Calculated properties

HfO2/SiO2 on Si(001) (model 2), O atom (bonded to 2 Si at 1.60 to 1.67 Å with an angle of 139°; 1.6 Å from the defect's centre; 0.1 Å into the Si from the Si/SiO2 interface at the channel's upper face) at a Si dangling bond (backed by two Si and one O) (charge +1; 1.0 Å into the Si from the Si/SiO2 interface at the channel's upper face) in a stack; DFT-HSE06 (remark: one small model of the interface); intrinsic-atomic-orbital (IAO) charge of O (ground state): -0.86 e
SiO₂ on fully relaxed (001) Si₀.₅Ge₀.₅, O atom (bonded to 2 Si at 1.61 to 1.69 Å with an angle of 117°; 3.0 Å from the defect's centre; 0.4 Å into the amorphous SiO2 from the interface) at a Ge dangling bond (backed by two Si and one Ge) (charge -1; 1.0 Å into the Si0.5Ge0.5 from the interface) in a stack; DFT-HSE06 (remark: one small model of the interface; the alloy is an ordered stand-in); intrinsic-atomic-orbital (IAO) charge of O (ground state): -0.90 e
a-HfO₂/a-In₃GaZn₂O₈ stack, O atom (bonded to 1 H at 0.98 Å, 1 Ga at 1.93 Å and 1 In at 2.24 Å; bonded to the added H; 6.1 Å into the amorphous In3GaZn2O8 from the interface) at Sn on In's site with added H (charge +2; 4.4 Å into the amorphous In3GaZn2O8 from the interface) in a stack; DFT-HSE06 (remark: one small model of the interface); intrinsic-atomic-orbital (IAO) charge of O (ground state): -0.79 e
polar-oriented GaN with SiO₂ overlayers, O atom (bonded to 1 H at 0.98 Å, 1 Si at 1.68 Å and 1 Ga at 1.92 Å; bonded to the added H; 2.9 Å into the amorphous SiO2 from the interface at the N face (000-1) of GaN) at interstitial H (charge +1; 3.6 Å into the amorphous SiO2 from the interface at the N face (000-1) of GaN) in a stack; DFT-HSE06 (remark: one small model of the interface); intrinsic-atomic-orbital (IAO) charge of O (ground state): -0.73 e
a-Al₂O₃/a-InGaZn₄O₇ stack, O atom (bonded to 3 Al at 1.77 to 1.94 Å; 4.7 Å from the defect's centre; 3.6 Å into the amorphous Al2O3 from the interface) at an O vacancy with added 2 H (charge +4; 0.1 Å into the amorphous InGaZn4O7 from the interface) in a stack; DFT-HSE06 (remark: one small model of the interface; includes a wider rearrangement of the stack; the passivant doesn't stay bonded at the defect); intrinsic-atomic-orbital (IAO) charge of O (ground state): -0.89 e
SiO2 on Si(001) under 1.5% biaxial tension, O atom (bonded to 2 Si at 1.63 to 1.65 Å with an angle of 135°; 1.7 Å from the defect's centre; 2.9 Å into the amorphous SiO2 from the interface) at a Si dangling bond (backed by three O) (charge 0; spin moment 1 μB; 3.6 Å into the amorphous SiO2 from the interface) in a stack; DFT-HSE06 (remark: one small model of the interface); intrinsic-atomic-orbital (IAO) charge of O (ground state): -0.91 e
a-ZrO₂/a-Al₂O₃ stack, O atom (bonded to 1 Al at 1.81 Å and 2 Zr at 2.12 to 2.14 Å; 0.1 Å into the amorphous Al2O3 from the interface) in a stack; DFT-HSE06 (remark: one small model of the interface); intrinsic-atomic-orbital (IAO) charge of O (ground state): -0.85 e
a-SiO₂/a-InGaZnO₄ stack, O atom (bonded to 1 H at 0.99 Å, 1 Ga at 1.89 Å, 1 In at 2.15 Å and 1 Zn at 2.27 Å; bonded to the added H; 1.4 Å into the amorphous InGaZnO4 from the interface) at an O vacancy with added 2 H (charge +2; 1.0 Å into the amorphous SiO2 from the interface) in a stack; DFT-HSE06 (remark: one small model of the interface; includes a wider rearrangement of the stack); intrinsic-atomic-orbital (IAO) charge of O (ground state): -0.81 e
a-HfO₂/a-InGaZnO₄ stack, O atom (bonded to 2 Zn at 1.85 to 1.87 Å and 1 In at 2.01 Å; 3.8 Å from the defect's centre; at the interface) at an O vacancy with added F (charge +1; 0.8 Å into the amorphous InGaZnO4 from the interface) in a stack; DFT-HSE06 (remark: one small model of the interface; includes a wider rearrangement of the stack; atoms move off their sites); intrinsic-atomic-orbital (IAO) charge of O (ground state): -1.17 e
non-crystalline Al₂O₃ on top of a single MoS₂ monolayer, O atom (bonded to 2 Al at 1.71 to 1.72 Å with an angle of 116°; 1.4 Å into the amorphous Al2O3 from the interface) in a stack; HSE06 on HSE06+D3(BJ) geometries (remark: one small model of the interface); intrinsic-atomic-orbital (IAO) charge of O (ground state): -0.97 e
o-Hf₀.₅Zr₀.₅O₂(100)/a-Al₂O₃ heterostructure, O atom (bonded to 2 Hf at 2.03 to 2.17 Å and 1 Zr at 2.12 Å; 5.8 Å into the orthorhombic Hf0.5Zr0.5O2 from the interface) in a stack; DFT-HSE06 (remark: one small model of the interface; the alloy is an ordered stand-in); intrinsic-atomic-orbital (IAO) charge of O (ground state): -0.79 e
(001)-oriented monoclinic HfO₂ on amorphous SiO₂, O atom (bonded to 1 Si at 1.71 Å and 2 Hf at 2.07 to 2.16 Å; 3.0 Å from the defect's centre; 0.2 Å into the monoclinic HfO2 from the interface) at interstitial H (charge +1; 2.2 Å into the amorphous SiO2 from the interface) in a stack; DFT-HSE06 (remark: one small model of the interface; includes a wider rearrangement of the stack); intrinsic-atomic-orbital (IAO) charge of O (ground state): -0.81 e
GeO2 on Ge(001) (model 2), O atom (bonded to 2 Ge at 1.75 Å with an angle of 132°; 3.6 Å from the defect's centre; 1.0 Å into the Ge from the interface) at a Ge dangling bond (backed by two O and one Ge) (charge -1; 1.5 Å into the amorphous GeO2 from the interface) in a stack; DFT-HSE06 (remark: one small model of the interface); intrinsic-atomic-orbital (IAO) charge of O (ground state): -0.81 e
SiO₂/Si₃N₄ (model 2), O atom (bonded to 2 Si at 1.62 to 1.63 Å with an angle of 128°; 5.8 Å into the amorphous SiO2 from the interface) in a stack; DFT-HSE06 (remark: one small model of the interface); intrinsic-atomic-orbital (IAO) charge of O (ground state): -0.93 e
non-crystalline HfO₂ on top of a single WS₂ monolayer, O atom (bonded to 3 Hf at 2.05 to 2.29 Å; 6.3 Å into the amorphous HfO2 from the interface) in a stack; HSE06 on HSE06+D3(BJ) geometries (remark: one small model of the interface); intrinsic-atomic-orbital (IAO) charge of O (ground state): -0.80 e
amorphous SiO2 on rutile SnO2(101), O atom (bonded to 2 Si at 1.62 to 1.63 Å with an angle of 152°; 5.0 Å into the amorphous SiO2 from the interface) in a stack; DFT-HSE06 (remark: one small model of the interface); intrinsic-atomic-orbital (IAO) charge of O (ground state): -0.91 e
amorphous HfO2 on monolayer MoS2, O atom (bonded to 2 Hf at 1.99 to 2.02 Å with an angle of 153°; 1.7 Å from the defect's centre; 2.4 Å into the amorphous HfO2 from the interface) at an O vacancy (charge +2; 2.1 Å into the amorphous HfO2 from the interface) in a stack; HSE06 on HSE06+D3(BJ) geometries (remark: one small model of the interface); intrinsic-atomic-orbital (IAO) charge of O (ground state): -0.79 e
Al₂O₃ on (0001)-oriented GaN, O atom (bonded to 4 Al at 1.79 to 2.09 Å; 4.9 Å into the amorphous Al2O3 from the interface at the Ga face (0001) of GaN) in a stack; DFT-HSE06 (remark: one small model of the interface; the glass has partly ordered); intrinsic-atomic-orbital (IAO) charge of O (ground state): -0.88 e
ZnO(11-20) with an amorphous Al₂O₃ overlayer, O atom (bonded to 3 Al at 1.78 to 1.84 Å; 5.0 Å into the amorphous Al2O3 from the interface) in a stack; DFT-HSE06 (remark: one small model of the interface); intrinsic-atomic-orbital (IAO) charge of O (ground state): -0.91 e
Hf₀.₅Zr₀.₅O₂-on-SiO₂ dielectric stack on the (001) surface of silicon, O atom (bonded to 2 Si at 1.62 Å with an angle of 146°; 2.5 Å into the amorphous SiO2 from the Si/SiO2 interface at the channel's upper face) in a stack; DFT-HSE06 (remark: one small model of the interface); intrinsic-atomic-orbital (IAO) charge of O (ground state): -0.92 e
cation-terminated In₀.₅Ga₀.₅As(001)/Al₂O₃ heterostructure, O atom (bonded to 1 Al at 1.75 Å and 1 Ga at 1.86 Å with an angle of 111°; 0.1 Å into the amorphous Al2O3 from the interface) in a stack; DFT-HSE06 (remark: one small model of the interface; the alloy is an ordered stand-in); intrinsic-atomic-orbital (IAO) charge of O (ground state): -0.88 e
HfO₂/Ge(001), O atom (bonded to 2 Hf at 1.94 to 2.00 Å with an angle of 124°; 1.6 Å into the amorphous HfO2 from the interface) in a stack; DFT-HSE06 (remark: one small model of the interface); intrinsic-atomic-orbital (IAO) charge of O (ground state): -0.77 e
Al₂O₃/In-terminated InAs(001), O atom (bonded to 4 Al at 1.78 to 2.28 Å; 3.1 Å into the amorphous Al2O3 from the interface) in a stack; DFT-HSE06 (remark: one small model of the interface); intrinsic-atomic-orbital (IAO) charge of O (ground state): -0.90 e
a-Al₂O₃/a-SiO₂ stack, O atom (bonded to 2 Al at 1.69 to 1.70 Å with an angle of 129°; 1.2 Å into the amorphous Al2O3 from the interface) in a stack; DFT-HSE06 (remark: one small model of the interface); intrinsic-atomic-orbital (IAO) charge of O (ground state): -0.94 e
Al2O3 on In-terminated InP(001), O atom (bonded to 3 Al at 1.75 to 1.92 Å; 2.4 Å into the amorphous Al2O3 from the interface) in a stack; DFT-HSE06 (remark: one small model of the interface); intrinsic-atomic-orbital (IAO) charge of O (ground state): -0.89 e
a-Al₂O₃/a-InGa₃Zn₂O₈ stack, O atom (bonded to 1 H at 0.99 Å, 1 Al at 1.83 Å and 1 Ga at 1.96 Å; bonded to the added H; at the interface) at an O vacancy with added 2 H (charge +4; 0.7 Å into the amorphous InGa3Zn2O8 from the interface) in a stack; DFT-HSE06 (remark: one small model of the interface; includes a wider rearrangement of the stack; the passivant doesn't stay bonded at the defect); intrinsic-atomic-orbital (IAO) charge of O (ground state): -0.76 e
HfO2 on Si(001), O atom (bonded to 4 Hf at 2.03 to 2.35 Å; 3.8 Å into the amorphous HfO2 from the interface) in a stack; DFT-HSE06 (remark: one small model of the interface); intrinsic-atomic-orbital (IAO) charge of O (ground state): -0.80 e
HfO₂/SiO₂ on strained Si₀.₇₅Ge₀.₂₅(001) lattice-matched in plane to Si, O atom (bonded to 2 Si at 1.59 to 1.67 Å with an angle of 138°; 3.4 Å from the defect's centre; 0.8 Å into the amorphous SiO2 from the Si0.75Ge0.25/SiO2 interface at the channel's lower face) at a Si dangling bond (backed by two Ge and one Si) (charge -1; 0.3 Å into the Si0.75Ge0.25 from the Si0.75Ge0.25/SiO2 interface at the channel's lower face) in a stack; DFT-HSE06 (remark: one small model of the interface; the alloy is an ordered stand-in); intrinsic-atomic-orbital (IAO) charge of O (ground state): -0.91 e
Al₂O₃/As-terminated GaAs(001), O atom (bonded to 2 Al at 1.69 to 1.72 Å with an angle of 122°; 3.7 Å into the amorphous Al2O3 from the interface) in a stack; DFT-HSE06 (remark: one small model of the interface); intrinsic-atomic-orbital (IAO) charge of O (ground state): -0.95 e
Si₄O₅N₂/Si(001), added O atom (bonded to 2 Si at 1.61 to 1.64 Å with an angle of 147°; 0.9 Å into the Si from the interface) at interstitial O (charge 0; 0.9 Å into the Si from the interface) in a stack; DFT-HSE06 (remark: one small model of the interface); intrinsic-atomic-orbital (IAO) charge of O (ground state): -0.90 e
(001)-oriented monoclinic ZrO₂ on amorphous SiO₂, O atom (bonded to 3 Zr at 2.04 to 2.15 Å; 1.8 Å into the monoclinic ZrO2 from the interface) in a stack; DFT-HSE06 (remark: one small model of the interface); intrinsic-atomic-orbital (IAO) charge of O (ground state): -0.78 e
a-Hf₀.₅Zr₀.₅O₂/a-SiO₂ stack, O atom (bonded to 2 Si at 1.70 to 1.71 Å and 1 Zr at 2.36 Å; 1.4 Å into the amorphous SiO2 from the interface) in a stack; DFT-HSE06 (remark: one small model of the interface); intrinsic-atomic-orbital (IAO) charge of O (ground state): -0.89 e